Calculated properties

Formula, Symmetry, Case, Functional, Remark, Electrical resistivity at T = 295 K for a square cross-section interconnect line with 5 nm width [μΩ cm], Electrical resistivity at T = 295 K for a square cross-section interconnect line with 10 nm width [μΩ cm], Electrical resistivity at T = 295 K for a square cross-section interconnect line with 20 nm width [μΩ cm]
Cu2As, P4/nmm, "(111) top surface, current in that plane and perpendicular to [1-10], single crystal with fully diffuse surfaces", r2SCAN + a Boltzmann size-effect model, not checked against measurements; its bulk resistivity comes from a calculation that missed its lab check, 43.6, 29.6, 22.7
ScNi₂Si₂, I4/mmm, "single-crystalline, (101) top surface, in-plane current with I ⟂ [010], specularity parameter p = 0 at all surfaces", r2SCAN + a Boltzmann size-effect model, not checked against measurements; its bulk resistivity comes from a calculation that missed its lab check, 24.5, 18.3, 15.2
epsilon-Au₃In, -, "upper face (111), I parallel to the (111) plane and ⊥ [101̄], single grain, diffuse surfaces (p = 0), lattice parameters with a less than b", r2SCAN + a Boltzmann size-effect model, not checked against measurements; its bulk resistivity comes from a calculation that missed its lab check, 31.7, 21.3, 16.2
epsilon-Cu₃Sn, Pmmn, "(110) top surface, current along [001], single crystal, fully diffuse surfaces, setting with a < b", r2SCAN + a Boltzmann size-effect model, not checked against measurements; its bulk resistivity comes from a calculation that missed its lab check, 27.0, 17.1, 12.0
CaCu5-type YCu₅, P6/mmm, "single-crystalline, (112̄0) top surface, in-plane current with I ⟂ [0001], specularity parameter p = 0 at all surfaces", r2SCAN + a Boltzmann size-effect model, not checked against measurements; its bulk resistivity comes from a calculation that missed its lab check, 40.3, 25.7, 18.4
PtPb, P6₃/mmc, "J ∥ [0001] on (112̄0), single crystal, Fuchs-Sondheimer-type diffuse surfaces with p = 0", r2SCAN + a Boltzmann size-effect model, not checked against measurements; its bulk resistivity comes from a calculation that missed its lab check, 76.2, 51.1, 38.4
Li₂PdGa, F4̄3m, "J ∥ [110] on (001), single crystal, Fuchs-Sondheimer-type diffuse surfaces with p = 0", r2SCAN + a Boltzmann size-effect model, not checked against measurements; its bulk resistivity comes from a calculation that missed its lab check, 24.9, 16.5, 12.4
V₂B₃, Cmcm, "J ∥ [101̄] on (101), single crystal, Fuchs-Sondheimer-type diffuse surfaces with p = 0", r2SCAN + a Boltzmann size-effect model, not checked against measurements; its bulk resistivity comes from a calculation that missed its lab check, 25.6, 18.6, 15.0